First-principles data

La₂YCu₃O₆ [C2/m, monoclinic] by r²SCAN (remark: doubtful) -> hole mass (harmonic mean over directions) 2.025 m_e
YAuTe₂ [R3̄m, rhombohedral] by GGA-PBEsol -> lowest optical phonon at the zone centre (negative if imaginary) 40.80 cm⁻¹
TiMoS₂Te₂ [P6̄m2, hexagonal] by HSE06 -> calculated band gap 0.00 eV
CdIn₂Se₄ (cadmium indium selenide) [I4/m, tetragonal] by HSE06 (remark: without LO-TO splitting) -> highest zone-center phonon 235 cm-1
Ca₄As₂HI [R3̄m, rhombohedral] by r²SCAN+SOC -> hole mass (harmonic mean over directions) 0.796 m_e
Zr₄PdAu [I422, tetragonal] by EAM (force field) (remark: without LO-TO splitting) -> highest zone-center phonon 206 cm-1
Cd₃In₃P₃SeS₂ [Cm, monoclinic] by rev-vdW-DF2 -> electron effective mass 0.04 m_e
CsBiS₂ [R3m, rhombohedral] by GGA-PBEsol -> lowest optical phonon at the zone centre (negative if imaginary) 43.59 cm⁻¹, mean electronic relative permittivity 7.900, long-wavelength refractive index (mean over directions) 2.811
Al₆P₅As [P3m1, trigonal], at 0.5 gigapascals by HSE03 -> calculated smallest direct gap 2.822 eV
BaHfAs2O8 [C2/m] by SevenNet-l3i5+D3(BJ) (machine-learned potential) -> formation energy -2.26 eV/atom
HfCu₂Si₂ [I4/mmm, tetragonal] by MS0 -> formation energy -0.28 eV/atom
YHBrI [P63mc], +2% uniaxial strain along [0001], other dimensions held by HSE06+D3 -> mean distance to the nearest neighbour 2.626 Å, shortest distance from Y to its first shell of neighbours 2.251 Å, longest distance from Y to its first shell of neighbours 2.251 Å
SrCaMgTe₃ [C2/c, monoclinic] by r²SCAN+SOC (remark: doubtful) -> electron effective mass 0.38 m_e
Ta₂V₃Mn [R3̄m, rhombohedral] by HISS -> volume 14.2 Å³/atom
rock-salt TaC [Fm-3m], +3% uniaxial strain along [111] by PET-MAD-S 1.6 (machine-learned potential) -> lowest optical phonon at the zone centre (negative if imaginary) 501.2 cm⁻¹
TaW [Fd3̄m, cubic] by GGA-PBEsol -> elastic constant C44 78.77 GPa, Poisson's ratio (Hill average) 0.353, longitudinal speed of sound in a polycrystal 4.557 km/s, transverse speed of sound in a polycrystal 2.174 km/s, elastic Debye temperature 285.9 K
GaAlB2P4 [Pm], -2.4% biaxial strain in the (100) plane, other dimensions held by MACE-MPA-0 (machine-learned potential) (remark: without LO-TO splitting) -> highest zone-center phonon 566 cm-1
Ni₄SnSiO₈ [F4̄3m, cubic], at 2 gigapascals by LDA+U -> largest spin moment on one atom 1.738 μB
TiWSSe₃ [P3m1, trigonal] by HSE06+D3(BJ) -> bulk modulus 62 GPa
chalcopyrite zinc tin arsenide [I4̄2d, tetragonal], -0.5% (001) biaxial strain by optPBE-vdW -> calculated band gap 0.00 eV [lab value: unstrained ZnSnAs2 (I-42d): band gap = 0.67 eV]
Ag2In2TeSe3 [C2] by GGA-PBEsol (remark: without LO-TO splitting) -> highest zone-center phonon 200 cm-1
Nb₂Ti₃Ir [R3̄m, rhombohedral] by r²SCAN -> volume 16.9 Å³/atom
Mn2FeC6As6 [P-31m] by HSE06 -> largest spin moment on one atom 4.498 μB
LiRhSSe [R3m, rhombohedral] by HSE06 -> calculated smallest direct gap 1.918 eV